Relaxed structures from a DFT study of SiHCl3 adsorbed on Co/Si-terminated CoSi(100) precovered with 1.3 iPr-amd per nm²

They can include metastable forms and reference structures, such as a clean host or a free molecule. Learned potentials proposed many of the starting structures, and made any amorphous part.

A slab (C16Cl3Co64H35N4Si65), relaxed in rev-vdW-DF2 with the first 64 atoms held:
187
Lattice="12.4992 0 0 0 12.4992 0 0 0 27.5" pbc="T T F"
Co 0 2.219 6
Co 6.25 2.219 6
Co 3.125 5.344 6
Co 9.374 5.344 6
Co 0 8.469 6
Co 6.25 8.469 6
Co 3.125 11.594 6
Co 9.374 11.594 6
Si 0.983 0 6.055
Si 7.232 0 6.055
Si 4.107 3.125 6.055
Si 10.357 3.125 6.055
Si 0.983 6.25 6.055
Si 7.232 6.25 6.055
Si 4.107 9.374 6.055
Si 10.357 9.374 6.055
Si 4.687 0.58 6.874
Si 10.937 0.58 6.874
Co 2.468 1.562 6.929
Co 8.718 1.562 6.929
Si 1.562 3.704 6.874
Si 7.812 3.704 6.874
Co 5.593 4.687 6.929
Co 11.842 4.687 6.929
Si 4.687 6.829 6.874
Si 10.937 6.829 6.874
Co 2.468 7.812 6.929
Co 8.718 7.812 6.929
Si 1.562 9.954 6.874
Si 7.812 9.954 6.874
Co 5.593 10.937 6.929
Co 11.842 10.937 6.929
Co 4.687 2.468 8.21
Co 10.937 2.468 8.21
Co 1.562 5.593 8.21
Co 7.812 5.593 8.21
Co 4.687 8.718 8.21
Co 10.937 8.718 8.21
Co 1.562 11.842 8.21
Co 7.812 11.842 8.21
Si 0.58 1.562 8.264
Si 6.829 1.562 8.264
Si 3.704 4.687 8.264
Si 9.954 4.687 8.264
Si 0.58 7.812 8.264
Si 6.829 7.812 8.264
Si 3.704 10.937 8.264
Si 9.954 10.937 8.264
Co 5.344 0 9.138
Co 11.594 0 9.138
Si 3.125 0.983 9.084
Si 9.374 0.983 9.084
Co 2.219 3.125 9.138
Co 8.469 3.125 9.138
Si 0 4.107 9.084
Si 6.25 4.107 9.084
Co 5.344 6.25 9.138
Co 11.594 6.25 9.138
Si 3.125 7.232 9.084
Si 9.374 7.232 9.084
Co 2.219 9.374 9.138
Co 8.469 9.374 9.138
Si 0 10.357 9.084
Si 6.25 10.357 9.084
Co 0.009 2.207 10.421
Co 6.267 2.224 10.429
Co 3.138 5.334 10.433
Co 9.381 5.346 10.423
Co 0.014 8.469 10.422
Co 6.264 8.471 10.426
Co 3.146 11.593 10.422
Co 9.389 11.598 10.43
Si 4.121 3.132 10.499
Si 10.349 3.12 10.475
Si 0.985 6.245 10.488
Si 7.228 6.242 10.493
Si 4.117 9.371 10.493
Si 10.357 9.377 10.488
Si 0.989 12.493 10.475
Si 7.237 12.494 10.499
Si 4.719 0.588 11.272
Si 10.945 0.554 11.313
Co 2.492 1.557 11.302
Si 1.575 3.693 11.312
Si 7.82 3.686 11.342
Co 5.61 4.654 11.35
Co 11.847 4.655 11.276
Si 4.693 6.828 11.293
Si 10.947 6.817 11.286
Co 2.48 7.787 11.3
Co 8.717 7.81 11.332
Si 1.572 9.938 11.297
Si 7.834 9.935 11.335
Co 5.625 10.894 11.334
Co 11.851 10.915 11.328
Co 8.712 1.566 11.351
Co 4.762 2.514 12.64
Co 10.961 2.469 12.582
Co 1.592 5.597 12.615
Co 7.822 5.584 12.602
Co 10.981 8.715 12.597
Co 4.749 8.759 12.622
Co 7.838 11.833 12.613
Co 1.606 11.857 12.582
Si 0.575 1.521 12.736
Si 3.708 4.639 12.843
Si 9.95 4.637 12.81
Si 6.853 7.806 12.832
Si 3.73 10.908 12.788
Si 6.867 1.566 12.888
Si 0.608 7.779 12.864
Si 9.964 10.875 12.85
Co 5.346 12.462 13.335
Si 3.254 0.909 13.37
Si 9.447 0.877 13.449
Si 0.034 4.059 13.398
Co 5.319 6.225 13.372
Co 11.573 6.176 13.387
Si 9.458 7.111 13.42
Si 3.204 7.2 13.429
Co 2.215 9.323 13.411
Co 2.165 2.999 13.49
Si 0.105 10.282 13.454
Co 11.597 12.418 13.48
Co 8.499 3.012 13.592
Co 8.496 9.23 13.57
Si 6.401 10.303 13.634
Si 6.378 4.076 13.666
H 4.631 11.413 15.212
H 10.336 2.418 15.429
H 4.338 4.545 15.432
H 5.612 6.709 15.362
H 10.398 8.873 15.382
N 8.508 3.32 15.51
N 6.322 4.099 15.521
N 8.431 9.385 15.505
N 6.289 10.264 15.471
H 2.567 0.052 15.792
Cl 12.152 0.312 15.898
Cl 1.883 2.886 15.944
H 3.755 9.31 15.946
H 10.757 4.78 15.97
H 9.124 6.859 16.126
C 5.141 10.965 16.097
C 9.741 2.879 16.23
C 7.486 3.839 16.177
C 5.138 4.716 16.173
C 9.678 8.965 16.208
C 7.372 9.825 16.168
C 5.266 6.237 16.313
Si 1.554 0.901 16.443
H 6.347 0.232 16.508
H 4.29 6.683 16.561
H 8.968 0.914 16.72
C 10.652 4.003 16.744
C 4.11 10.017 16.713
H 10.137 11.024 16.733
C 9.586 7.569 16.832
H 11.655 3.583 16.924
H 4.649 0.364 17.005
C 5.511 12.178 16.965
H 5.994 6.543 17.083
H 10.6 7.202 17.055
C 10.291 10.016 17.144
H 3.242 10.589 17.078
C 9.451 1.761 17.238
H 11.378 9.844 17.202
H 4.696 2.963 17.404
C 4.633 4.06 17.466
C 7.574 4.17 17.648
H 3.576 4.328 17.595
H 4.5 9.434 17.56
H 10.391 1.399 17.678
H 10.336 4.488 17.678
C 7.338 9.87 17.677
H 7.126 5.148 17.848
H 9.008 7.54 17.769
H 8.605 4.203 17.99
H 7.752 10.819 18.049
H 5.77 11.924 18.002
H 8.799 2.068 18.065
H 7.928 9.058 18.106
H 6.317 9.779 18.053
H 9.899 9.991 18.169
H 7.04 3.425 18.252
H 5.158 4.396 18.367
Cl 1.668 0.766 18.494

A slab (C16Cl3Co64H35N4Si65), relaxed in rev-vdW-DF2 with the first 64 atoms held:
187
Lattice="12.4992 0 0 0 12.4992 0 0 0 27.5" pbc="T T F"
Co 0 2.219 6
Co 6.25 2.219 6
Co 3.125 5.344 6
Co 9.374 5.344 6
Co 0 8.469 6
Co 6.25 8.469 6
Co 3.125 11.594 6
Co 9.374 11.594 6
Si 0.983 0 6.055
Si 7.232 0 6.055
Si 4.107 3.125 6.055
Si 10.357 3.125 6.055
Si 0.983 6.25 6.055
Si 7.232 6.25 6.055
Si 4.107 9.374 6.055
Si 10.357 9.374 6.055
Si 4.687 0.58 6.874
Si 10.937 0.58 6.874
Co 2.468 1.562 6.929
Co 8.718 1.562 6.929
Si 1.562 3.704 6.874
Si 7.812 3.704 6.874
Co 5.593 4.687 6.929
Co 11.842 4.687 6.929
Si 4.687 6.829 6.874
Si 10.937 6.829 6.874
Co 2.468 7.812 6.929
Co 8.718 7.812 6.929
Si 1.562 9.954 6.874
Si 7.812 9.954 6.874
Co 5.593 10.937 6.929
Co 11.842 10.937 6.929
Co 4.687 2.468 8.21
Co 10.937 2.468 8.21
Co 1.562 5.593 8.21
Co 7.812 5.593 8.21
Co 4.687 8.718 8.21
Co 10.937 8.718 8.21
Co 1.562 11.842 8.21
Co 7.812 11.842 8.21
Si 0.58 1.562 8.264
Si 6.829 1.562 8.264
Si 3.704 4.687 8.264
Si 9.954 4.687 8.264
Si 0.58 7.812 8.264
Si 6.829 7.812 8.264
Si 3.704 10.937 8.264
Si 9.954 10.937 8.264
Co 5.344 0 9.138
Co 11.594 0 9.138
Si 3.125 0.983 9.084
Si 9.374 0.983 9.084
Co 2.219 3.125 9.138
Co 8.469 3.125 9.138
Si 0 4.107 9.084
Si 6.25 4.107 9.084
Co 5.344 6.25 9.138
Co 11.594 6.25 9.138
Si 3.125 7.232 9.084
Si 9.374 7.232 9.084
Co 2.219 9.374 9.138
Co 8.469 9.374 9.138
Si 0 10.357 9.084
Si 6.25 10.357 9.084
Co 0.011 2.215 10.427
Co 6.27 2.229 10.422
Co 3.147 5.346 10.429
Co 9.384 5.357 10.426
Co 0.017 8.461 10.419
Co 6.26 8.465 10.431
Co 3.143 11.593 10.429
Co 9.382 11.582 10.422
Si 0.986 0.001 10.487
Si 4.115 3.137 10.481
Si 10.356 3.124 10.489
Si 0.994 6.246 10.486
Si 7.232 6.261 10.497
Si 4.113 9.355 10.51
Si 10.354 9.369 10.477
Si 7.23 12.486 10.487
Si 4.717 0.574 11.277
Si 10.935 0.568 11.291
Co 8.728 1.531 11.298
Co 2.475 1.558 11.318
Si 1.577 3.692 11.322
Si 7.833 3.701 11.295
Co 5.602 4.698 11.337
Co 11.856 4.658 11.296
Si 10.946 6.813 11.299
Co 2.503 7.771 11.334
Si 1.575 9.948 11.284
Si 7.816 9.921 11.334
Co 5.61 10.885 11.339
Co 11.859 10.908 11.29
Si 4.706 6.816 11.351
Co 8.715 7.809 11.362
Co 4.732 2.498 12.588
Co 10.971 2.482 12.608
Co 1.615 5.603 12.594
Co 7.856 5.608 12.615
Co 4.73 8.708 12.645
Co 10.984 8.73 12.578
Co 7.822 11.827 12.588
Co 1.599 11.872 12.607
Si 0.582 1.535 12.824
Si 3.712 4.664 12.82
Si 0.612 7.799 12.782
Si 3.746 10.902 12.835
Si 9.95 10.899 12.771
Si 6.871 1.538 12.856
Si 9.99 4.673 12.866
Si 6.83 7.771 12.887
Si 3.243 0.9 13.381
Co 8.474 3.065 13.394
Si 6.355 4.013 13.427
Si 0.075 4.082 13.438
Co 11.601 6.201 13.399
Co 2.21 9.347 13.363
Si 0.096 10.306 13.425
Co 11.559 12.429 13.393
Co 5.347 12.46 13.354
Si 9.439 0.916 13.45
Co 2.211 3.015 13.503
Si 9.489 7.163 13.479
Co 5.329 6.109 13.605
Si 3.217 7.183 13.643
Co 8.503 9.274 13.561
Si 6.361 10.266 13.634
H 0.984 7.36 15.118
H 10.59 9.38 15.212
N 2.93 6.882 15.445
N 8.605 9.799 15.434
H 4.337 10.582 15.418
H 7.087 5.579 15.481
N 5.124 6.139 15.539
N 6.364 10.383 15.477
H 5.304 0.369 15.626
H 1.229 0.48 15.8
Cl 2.6 3.054 15.917
C 1.61 7.245 16.021
H 2.083 9.367 16.048
H 10.335 11.836 15.957
C 9.957 9.68 16.06
C 7.581 10.324 16.09
C 3.99 6.429 16.168
C 5.118 10.766 16.179
H 5.763 3.616 16.259
H 0.994 5.186 16.342
C 6.347 5.713 16.283
H 9.789 7.572 16.538
H 11.697 10.859 16.529
C 5.016 12.259 16.509
H 7.115 7.715 16.558
C 10.601 10.974 16.59
Si 1.215 1.684 16.658
Cl 11.866 2.543 16.717
C 1.591 8.617 16.694
H 3.971 0.01 16.751
C 0.881 6.164 16.825
H 12.305 6.404 16.822
H 0.547 8.937 16.832
C 6.223 4.339 16.953
C 10.028 8.516 17.05
H 4.653 8.807 16.952
H 7.231 3.967 17.196
C 6.961 6.807 17.16
C 4.755 9.831 17.336
H 8.187 11.966 17.307
H 5.643 0.084 17.351
C 7.763 10.959 17.447
H 7.946 6.46 17.507
H 11.05 8.435 17.451
H 10.354 11.21 17.634
C 3.807 6.223 17.652
H 2.077 8.63 17.68
H 3.295 5.264 17.827
H 3.788 10.143 17.757
H 5.633 4.344 17.88
H 1.199 6.087 17.874
H 9.342 8.625 17.902
H 6.826 11.073 17.986
H 3.192 7.016 18.09
H 6.376 7.078 18.051
H 8.45 10.389 18.077
H 4.756 6.196 18.184
H 5.482 9.812 18.158
Cl 1.799 1.216 18.577

A slab (C16Cl3Co64H35N4Si65), relaxed in rev-vdW-DF2 with the first 64 atoms held:
187
Lattice="12.4992 0 0 0 12.4992 0 0 0 27.5" pbc="T T F"
Co 0 2.219 6
Co 6.25 2.219 6
Co 3.125 5.344 6
Co 9.374 5.344 6
Co 0 8.469 6
Co 6.25 8.469 6
Co 3.125 11.594 6
Co 9.374 11.594 6
Si 0.983 0 6.055
Si 7.232 0 6.055
Si 4.107 3.125 6.055
Si 10.357 3.125 6.055
Si 0.983 6.25 6.055
Si 7.232 6.25 6.055
Si 4.107 9.374 6.055
Si 10.357 9.374 6.055
Si 4.687 0.58 6.874
Si 10.937 0.58 6.874
Co 2.468 1.562 6.929
Co 8.718 1.562 6.929
Si 1.562 3.704 6.874
Si 7.812 3.704 6.874
Co 5.593 4.687 6.929
Co 11.842 4.687 6.929
Si 4.687 6.829 6.874
Si 10.937 6.829 6.874
Co 2.468 7.812 6.929
Co 8.718 7.812 6.929
Si 1.562 9.954 6.874
Si 7.812 9.954 6.874
Co 5.593 10.937 6.929
Co 11.842 10.937 6.929
Co 4.687 2.468 8.21
Co 10.937 2.468 8.21
Co 1.562 5.593 8.21
Co 7.812 5.593 8.21
Co 4.687 8.718 8.21
Co 10.937 8.718 8.21
Co 1.562 11.842 8.21
Co 7.812 11.842 8.21
Si 0.58 1.562 8.264
Si 6.829 1.562 8.264
Si 3.704 4.687 8.264
Si 9.954 4.687 8.264
Si 0.58 7.812 8.264
Si 6.829 7.812 8.264
Si 3.704 10.937 8.264
Si 9.954 10.937 8.264
Co 5.344 0 9.138
Co 11.594 0 9.138
Si 3.125 0.983 9.084
Si 9.374 0.983 9.084
Co 2.219 3.125 9.138
Co 8.469 3.125 9.138
Si 0 4.107 9.084
Si 6.25 4.107 9.084
Co 5.344 6.25 9.138
Co 11.594 6.25 9.138
Si 3.125 7.232 9.084
Si 9.374 7.232 9.084
Co 2.219 9.374 9.138
Co 8.469 9.374 9.138
Si 0 10.357 9.084
Si 6.25 10.357 9.084
Co 0.009 2.213 10.424
Co 6.269 2.229 10.424
Co 3.147 5.345 10.43
Co 9.383 5.357 10.426
Co 0.017 8.462 10.42
Co 6.26 8.465 10.431
Co 3.145 11.591 10.428
Co 9.383 11.582 10.424
Si 4.116 3.137 10.483
Si 10.354 3.125 10.487
Si 0.993 6.245 10.488
Si 7.23 6.261 10.498
Si 4.113 9.354 10.51
Si 10.354 9.371 10.479
Si 0.988 12.495 10.48
Si 7.231 12.485 10.489
Si 4.719 0.574 11.277
Si 10.933 0.568 11.294
Co 8.728 1.529 11.302
Co 2.483 1.554 11.307
Si 1.577 3.692 11.32
Si 7.832 3.7 11.296
Co 5.599 4.696 11.341
Co 11.854 4.659 11.293
Si 10.944 6.816 11.297
Co 2.502 7.769 11.335
Si 1.575 9.947 11.285
Si 7.817 9.921 11.335
Co 5.612 10.884 11.339
Co 11.859 10.912 11.293
Si 4.704 6.813 11.353
Co 8.714 7.809 11.36
Co 4.728 2.498 12.596
Co 10.966 2.485 12.605
Co 1.613 5.601 12.598
Co 7.853 5.607 12.615
Co 4.73 8.708 12.643
Co 10.984 8.734 12.58
Co 7.826 11.826 12.592
Co 1.602 11.872 12.602
Si 0.576 1.534 12.763
Si 3.705 4.653 12.839
Si 0.611 7.801 12.783
Si 3.747 10.9 12.832
Si 9.955 10.901 12.783
Si 6.871 1.537 12.858
Si 9.988 4.675 12.862
Si 6.829 7.77 12.886
Si 3.244 0.895 13.378
Co 8.473 3.065 13.396
Si 6.354 4.013 13.427
Si 0.064 4.084 13.435
Co 11.598 6.204 13.396
Co 2.209 9.348 13.364
Si 0.096 10.312 13.432
Co 11.569 12.438 13.408
Co 5.349 12.458 13.354
Si 9.444 0.918 13.46
Co 2.188 3.001 13.495
Si 9.487 7.163 13.476
Co 5.328 6.108 13.605
Si 3.217 7.186 13.643
Co 8.501 9.272 13.562
Si 6.361 10.265 13.636
H 0.981 7.358 15.111
H 10.578 9.356 15.22
H 0.297 0.728 15.35
N 2.927 6.882 15.442
N 8.593 9.775 15.439
H 4.329 10.585 15.41
H 7.079 5.566 15.49
N 5.116 6.128 15.538
N 6.354 10.37 15.478
H 5.317 0.361 15.628
Cl 2.333 2.779 15.995
C 1.602 7.23 16.015
H 10.315 11.797 16.018
H 2.048 9.357 16.076
C 9.941 9.641 16.07
C 7.568 10.297 16.096
H 5.714 3.601 16.236
C 3.979 6.411 16.164
C 5.107 10.76 16.176
H 1.05 5.152 16.325
C 6.331 5.688 16.287
Si 0.679 1.597 16.504
H 9.753 7.525 16.512
C 5.017 12.254 16.509
H 7.1 7.683 16.599
H 11.679 10.808 16.568
C 10.585 10.921 16.631
H 3.975 0.019 16.748
H 12.296 6.327 16.748
C 1.571 8.591 16.712
C 0.88 6.128 16.796
C 6.197 4.304 16.935
H 4.628 8.801 16.938
H 0.525 8.894 16.864
Cl 11.635 2.827 17.041
C 10.005 8.459 17.039
H 7.203 3.911 17.154
C 6.936 6.768 17.187
C 4.728 9.823 17.326
H 8.191 11.911 17.344
H 5.65 0.069 17.352
H 11.027 8.36 17.433
H 7.915 6.414 17.544
C 7.746 10.911 17.464
C 3.781 6.175 17.641
H 2.066 8.592 17.694
H 3.757 10.137 17.734
H 10.339 11.131 17.681
H 3.262 5.216 17.79
H 5.623 4.303 17.871
H 1.158 6.069 17.857
H 9.324 8.56 17.896
H 6.805 11.035 17.994
Cl 1.247 0.46 18.126
H 3.167 6.962 18.09
H 6.339 7.029 18.072
H 8.415 10.318 18.094
H 4.724 6.131 18.182
H 5.445 9.8 18.157

A slab (C16Cl3Co64H35N4Si65), relaxed in rev-vdW-DF2 with the first 64 atoms held:
187
Lattice="12.4992 0 0 0 12.4992 0 0 0 27.5" pbc="T T F"
Co 0 2.219 6
Co 6.25 2.219 6
Co 3.125 5.344 6
Co 9.374 5.344 6
Co 0 8.469 6
Co 6.25 8.469 6
Co 3.125 11.594 6
Co 9.374 11.594 6
Si 0.983 0 6.055
Si 7.232 0 6.055
Si 4.107 3.125 6.055
Si 10.357 3.125 6.055
Si 0.983 6.25 6.055
Si 7.232 6.25 6.055
Si 4.107 9.374 6.055
Si 10.357 9.374 6.055
Si 4.687 0.58 6.874
Si 10.937 0.58 6.874
Co 2.468 1.562 6.929
Co 8.718 1.562 6.929
Si 1.562 3.704 6.874
Si 7.812 3.704 6.874
Co 5.593 4.687 6.929
Co 11.842 4.687 6.929
Si 4.687 6.829 6.874
Si 10.937 6.829 6.874
Co 2.468 7.812 6.929
Co 8.718 7.812 6.929
Si 1.562 9.954 6.874
Si 7.812 9.954 6.874
Co 5.593 10.937 6.929
Co 11.842 10.937 6.929
Co 4.687 2.468 8.21
Co 10.937 2.468 8.21
Co 1.562 5.593 8.21
Co 7.812 5.593 8.21
Co 4.687 8.718 8.21
Co 10.937 8.718 8.21
Co 1.562 11.842 8.21
Co 7.812 11.842 8.21
Si 0.58 1.562 8.264
Si 6.829 1.562 8.264
Si 3.704 4.687 8.264
Si 9.954 4.687 8.264
Si 0.58 7.812 8.264
Si 6.829 7.812 8.264
Si 3.704 10.937 8.264
Si 9.954 10.937 8.264
Co 5.344 0 9.138
Co 11.594 0 9.138
Si 3.125 0.983 9.084
Si 9.374 0.983 9.084
Co 2.219 3.125 9.138
Co 8.469 3.125 9.138
Si 0 4.107 9.084
Si 6.25 4.107 9.084
Co 5.344 6.25 9.138
Co 11.594 6.25 9.138
Si 3.125 7.232 9.084
Si 9.374 7.232 9.084
Co 2.219 9.374 9.138
Co 8.469 9.374 9.138
Si 0 10.357 9.084
Si 6.25 10.357 9.084
Co 0.012 2.215 10.427
Co 6.261 2.223 10.426
Co 3.14 5.348 10.425
Co 9.387 5.337 10.421
Co 0.013 8.463 10.426
Co 6.262 8.473 10.427
Co 3.141 11.597 10.425
Co 9.386 11.586 10.421
Si 0.99 0 10.494
Si 4.107 3.122 10.495
Si 10.358 3.122 10.492
Si 0.99 6.25 10.496
Si 7.231 6.245 10.483
Si 4.107 9.371 10.496
Si 10.358 9.371 10.49
Si 7.23 12.495 10.484
Si 4.702 0.564 11.333
Si 10.939 0.569 11.299
Co 2.492 1.526 11.333
Co 8.733 1.522 11.303
Si 1.571 3.71 11.286
Si 7.825 3.684 11.297
Co 5.593 4.688 11.341
Co 11.86 4.666 11.303
Si 4.704 6.813 11.333
Si 10.94 6.817 11.3
Co 2.494 7.774 11.335
Co 8.733 7.773 11.303
Si 7.824 9.935 11.298
Si 1.572 9.957 11.285
Co 5.593 10.939 11.343
Co 11.861 10.915 11.301
Co 4.701 2.465 12.604
Co 10.976 2.491 12.611
Co 1.628 5.638 12.624
Co 7.857 5.59 12.592
Co 4.704 8.715 12.605
Co 10.977 8.741 12.608
Co 7.854 11.84 12.594
Co 1.627 11.885 12.619
Si 6.833 1.511 12.809
Si 0.602 1.554 12.796
Si 0.602 7.802 12.798
Si 6.836 7.762 12.81
Si 9.978 10.912 12.845
Si 3.739 4.689 12.858
Si 9.979 4.661 12.855
Si 3.738 10.938 12.857
Co 2.211 3.104 13.349
Co 2.213 9.351 13.349
Co 8.454 3.045 13.399
Si 6.333 3.999 13.445
Si 0.102 4.081 13.445
Co 11.586 6.2 13.407
Co 8.455 9.297 13.402
Si 0.103 10.329 13.44
Co 11.587 12.449 13.402
Si 9.471 0.928 13.464
Si 9.471 7.179 13.461
Si 6.331 10.252 13.451
Si 3.241 0.935 13.623
Co 5.376 6.135 13.56
Si 3.255 7.181 13.629
Co 5.366 12.39 13.564
H 1.129 1.271 15.224
H 1.185 7.614 15.24
H 7.32 5.913 15.297
H 7.286 12.152 15.315
N 5.324 0.191 15.475
N 3.106 0.854 15.452
N 5.354 6.424 15.473
N 3.139 7.098 15.46
C 4.26 0.621 16.138
C 1.803 1.164 16.092
H 7.304 1.959 16.141
C 6.657 6.14 16.144
C 4.293 6.853 16.141
C 1.856 7.474 16.106
H 2.255 3.287 16.197
H 7.301 8.212 16.167
H 2.453 9.56 16.206
H 1.177 11.603 16.241
C 6.621 12.403 16.155
H 1.143 5.441 16.277
H 6.129 4.054 16.404
H 6.039 10.333 16.443
Cl 10.39 9.695 16.518
C 7.304 1.098 16.827
C 1.737 2.522 16.801
C 7.326 7.334 16.832
C 1.872 8.838 16.805
H 0.683 2.828 16.89
C 1.204 6.343 16.903
H 0.841 9.215 16.875
C 1.208 12.496 16.881
H 8.357 0.833 17.019
C 6.622 4.855 16.977
H 8.386 7.082 16.999
C 6.557 11.129 17.004
H 0.172 0.246 17.162
H 7.653 4.53 17.191
H 0.177 6.641 17.169
H 7.58 10.779 17.206
C 4.306 0.952 17.609
C 4.345 7.161 17.617
H 4.52 2.027 17.73
H 6.86 1.409 17.782
H 2.172 2.522 17.81
H 1.725 6.083 17.837
H 6.89 7.611 17.801
H 4.589 8.226 17.759
H 2.285 8.815 17.823
H 1.75 12.243 17.804
H 6.097 4.957 17.939
H 6.046 11.254 17.97
H 5.082 0.394 18.132
H 3.352 0.747 18.099
H 5.104 6.57 18.13
H 3.385 6.974 18.102
Si 10.151 9.848 18.539
H 8.831 9.323 18.94
Cl 10.287 11.815 19.103
Cl 11.607 8.772 19.501

A slab (C16Cl3Co64H35N4Si65), relaxed in rev-vdW-DF2 with the first 64 atoms held:
187
Lattice="12.4992 0 0 0 12.4992 0 0 0 27.5" pbc="T T F"
Co 0 2.219 6
Co 6.25 2.219 6
Co 3.125 5.344 6
Co 9.374 5.344 6
Co 0 8.469 6
Co 6.25 8.469 6
Co 3.125 11.594 6
Co 9.374 11.594 6
Si 0.983 0 6.055
Si 7.232 0 6.055
Si 4.107 3.125 6.055
Si 10.357 3.125 6.055
Si 0.983 6.25 6.055
Si 7.232 6.25 6.055
Si 4.107 9.374 6.055
Si 10.357 9.374 6.055
Si 4.687 0.58 6.874
Si 10.937 0.58 6.874
Co 2.468 1.562 6.929
Co 8.718 1.562 6.929
Si 1.562 3.704 6.874
Si 7.812 3.704 6.874
Co 5.593 4.687 6.929
Co 11.842 4.687 6.929
Si 4.687 6.829 6.874
Si 10.937 6.829 6.874
Co 2.468 7.812 6.929
Co 8.718 7.812 6.929
Si 1.562 9.954 6.874
Si 7.812 9.954 6.874
Co 5.593 10.937 6.929
Co 11.842 10.937 6.929
Co 4.687 2.468 8.21
Co 10.937 2.468 8.21
Co 1.562 5.593 8.21
Co 7.812 5.593 8.21
Co 4.687 8.718 8.21
Co 10.937 8.718 8.21
Co 1.562 11.842 8.21
Co 7.812 11.842 8.21
Si 0.58 1.562 8.264
Si 6.829 1.562 8.264
Si 3.704 4.687 8.264
Si 9.954 4.687 8.264
Si 0.58 7.812 8.264
Si 6.829 7.812 8.264
Si 3.704 10.937 8.264
Si 9.954 10.937 8.264
Co 5.344 0 9.138
Co 11.594 0 9.138
Si 3.125 0.983 9.084
Si 9.374 0.983 9.084
Co 2.219 3.125 9.138
Co 8.469 3.125 9.138
Si 0 4.107 9.084
Si 6.25 4.107 9.084
Co 5.344 6.25 9.138
Co 11.594 6.25 9.138
Si 3.125 7.232 9.084
Si 9.374 7.232 9.084
Co 2.219 9.374 9.138
Co 8.469 9.374 9.138
Si 0 10.357 9.084
Si 6.25 10.357 9.084
Co 0.01 2.213 10.425
Co 6.264 2.22 10.424
Co 3.14 5.35 10.427
Co 9.388 5.338 10.419
Co 0.012 8.465 10.426
Co 6.263 8.473 10.425
Co 3.14 11.598 10.431
Co 9.385 11.588 10.421
Si 0.991 -0.001 10.501
Si 4.107 3.122 10.487
Si 10.358 3.122 10.491
Si 7.232 6.245 10.481
Si 0.992 6.252 10.497
Si 4.107 9.372 10.493
Si 10.358 9.374 10.489
Si 7.231 12.493 10.487
Si 4.709 0.561 11.333
Si 10.937 0.571 11.302
Co 2.492 1.527 11.343
Co 8.733 1.519 11.307
Si 1.566 3.718 11.283
Si 7.828 3.68 11.293
Co 5.596 4.684 11.332
Co 11.855 4.674 11.296
Si 4.712 6.811 11.329
Si 10.935 6.822 11.3
Co 2.496 7.775 11.342
Co 8.732 7.773 11.303
Si 7.825 9.934 11.298
Si 1.57 9.961 11.292
Co 5.593 10.937 11.346
Co 11.858 10.921 11.299
Co 4.708 2.466 12.59
Co 10.973 2.497 12.612
Co 1.631 5.648 12.633
Co 7.861 5.585 12.585
Co 4.708 8.714 12.599
Co 10.973 8.747 12.606
Co 7.855 11.836 12.599
Co 1.632 11.889 12.638
Si 0.59 1.546 12.787
Si 6.836 1.498 12.828
Si 3.735 4.68 12.849
Si 0.588 7.796 12.781
Si 6.841 7.754 12.821
Si 9.978 4.665 12.854
Si 3.733 10.924 12.862
Si 9.979 10.915 12.855
Co 2.186 3.101 13.343
Co 8.457 3.042 13.396
Si 6.341 3.985 13.427
Si 0.081 4.101 13.43
Co 11.578 6.21 13.415
Co 2.192 9.336 13.36
Co 8.454 9.296 13.404
Si 6.335 10.24 13.448
Si 0.085 10.343 13.441
Co 11.582 12.458 13.417
Si 9.469 0.928 13.473
Si 9.466 7.184 13.466
Si 3.28 0.952 13.608
Co 5.397 6.107 13.553
Si 3.305 7.173 13.619
Co 5.373 12.369 13.579
H 1.794 2.51 15.055
H 1.688 8.486 15.117
H 7.354 5.82 15.312
N 3.184 1.033 15.43
N 3.251 7.211 15.449
H 7.209 11.873 15.45
N 5.282 0.06 15.512
N 5.388 6.327 15.479
C 2.267 2.062 15.982
H 0.749 6.408 15.999
C 2.17 8.04 16.033
H 0.535 0.782 16.072
H 3.819 3.577 16.05
C 4.344 6.796 16.145
C 4.22 0.519 16.153
H 7.341 1.651 16.181
H 6.187 3.844 16.233
C 6.668 5.965 16.159
C 6.513 12.157 16.252
H 7.253 8.037 16.409
H 3.558 9.672 16.386
H 5.9 10.096 16.529
H 12.429 11.063 16.512
C 1.056 1.504 16.721
C 2.962 3.249 16.658
H 2.252 4.09 16.714
C 1.051 7.222 16.677
C 2.642 9.258 16.836
Cl 9.94 9.63 16.757
H 1.871 10.04 16.784
C 7.185 0.856 16.928
C 6.635 4.615 16.88
H 0.171 7.858 16.855
H 0.351 2.318 16.953
C 7.305 7.094 16.974
H 7.667 4.3 17.101
H 8.37 6.856 17.125
C 6.367 10.903 17.118
H 8.171 0.551 17.303
H 7.367 10.558 17.417
Si 11.406 10.812 17.546
C 4.033 0.386 17.646
H 1.342 6.784 17.645
H 1.317 1.002 17.663
H 3.312 3.039 17.68
C 4.32 6.887 17.652
H 6.623 1.285 17.769
H 6.079 4.623 17.829
H 3.6 11.891 17.845
H 2.822 9.043 17.898
H 3.335 1.125 18.039
H 3.298 6.782 18.028
H 6.859 7.25 17.966
H 4.712 7.854 17.997
H 5.777 11.047 18.032
H 4.928 6.1 18.1
Cl 10.637 0.091 18.209
H 4.966 0.465 18.206
Cl 12.246 9.861 19.164
